Q: What does DD-r²SCAN give for C on O's site in α-quartz SiO2 (P3221) (net spin 1 μB at charge +1 and 2 μB at charge 0, in a metastable form at charge +1) (remark: one charge is never the lowest (negative U); such values missed their lab check)?
A: The photon energy of vertical emission on electron capture at charge +1, if radiative is 6.34 eV, the vertical photoionisation energy for electron release from charge state 0 is 8.94 eV, the vertical emission energy for radiative capture of a hole by the defect in charge state 0 is 1.64 eV and the vertical hole photoionization energy of the defect in charge state +1 is 4.24 eV.

Task: estimate the PBE0-D3(BJ)//ωB97X-D3(BJ) result for gaseous GeCl(OEt) (name: chloro(ethoxo)germanium) (remark: not checked against measurements).
Answer: vertical IP 10.01 eV, ionization energy (adiabatic) 9.39 eV, vertical electron affinity (VEA) 0.50 eV, EA_adiab 0.85 eV and vertical detachment energy of the anion 1.26 eV

Task: estimate the transition-state theory on PBEsol with r²SCAN+rVV10's prefactor result for a single Pt adatom on the Ru(0001) surface (remark: the same calculation in r2SCAN+rVV10 missed its lab check on barriers).
Answer: adatom hop rate per path along the easy diffusion direction at 25 °C 4.4e+07 s⁻¹, adatom hop rate per path along the easy diffusion direction at 100 °C 3.7e+08 s⁻¹, adatom hop rate per path along the easy diffusion direction at 250 °C 4.3e+09 s⁻¹ and adatom hop rate per path along the easy diffusion direction at 400 °C 1.7e+10 s⁻¹

Task: estimate the scalar-relativistic r²SCAN result for an isolated neutral Sc–Ag atom pair (spin-polarized (unrestricted), lowest state found).
Answer: ⟨S^2⟩ at 0.6 Å separation 2.27, ⟨S^2⟩ at 0.7 Å separation 2.02, ⟨S^2⟩ at 0.8 Å separation 2.02, ⟨S^2⟩ at 0.9 Å separation 2.03, ⟨S^2⟩ at 1 Å separation 2.03 and ⟨S^2⟩ at 1.1 Å separation 2.03

Q: What does r2SCAN give for one H atom captured in an O vacancy in a-InGaZnO_x (In:Ga:Zn = 3:1:2) (H bound to Zn/In at 1.91/1.94 Å, q = +1, no O closer to H than the one at 2.63 Å) (remark: a learned potential made the glass; this method's wavenumbers just missed their lab check)?
A: The highest harmonic wavenumber of H is 1246 cm⁻¹ and the net charge on H by Bader partitioning is -0.50 e.

Q: What does PBEsol give for Ti migration by the interstitial mechanism in Si2N2O (Cmc21) (path: the lowest for long-range travel along one line, charge +2) (remark: a rival form or path lies close; the supercell may bias an open shell's anisotropy; not checked against measurements)?
A: The strain derivative of the migration barrier for biaxial strain in the (001) plane (tensile positive) is -121 meV/% and the strain sensitivity of the diffusion (migration) barrier, ∂E$_m$/∂ε, uniaxial stress along [100], tension positive is 0 meV/%.

Task: estimate the HSE06 result for an As dopant on a Mg site in rutile magnesium fluoride (P4$_2$/mnm) (remark: the host's gap may be too narrow).
Answer: (0/1+) thermodynamic transition level above the valence band edge 6.15 eV, (0/1+) thermodynamic transition level below the conduction band edge 3.31 eV, (1−/0) thermodynamic transition level above the valence band edge 7.49 eV, (1−/0) thermodynamic transition level below the conduction band edge 1.98 eV, (2−/1−) thermodynamic transition level above the valence band edge 8.20 eV and (2−/1−) thermodynamic transition level below the conduction band edge 1.26 eV

Task: estimate the r²SCAN+rVV10 result for atomic F adsorbed on bare hexagonal La2O3(0001) (adsorbate surface density 0.83 × 10¹⁸ m⁻²).
Answer: minimum F-La distance between adsorbate F and surface La 2.39 angstrom